DFT results

Calculations on one impact of a neutral 5 eV F atom on clean Ru(0001) surface (at normal incidence, aiming point 0.1 Å from the highest Ru atom, line of incidence 0.10 Å from surface Ru and 1.48 Å from Ru at a depth of 2.0 Å, substrate at 0 K) with r2SCAN molecular dynamics (remark: not checked against measurements; one trajectory, not a mean) yield an off-normal exit angle of the reflected F projectile of 15 ° and an angle through which the reflected F projectile is deflected from its original direction of 165 °.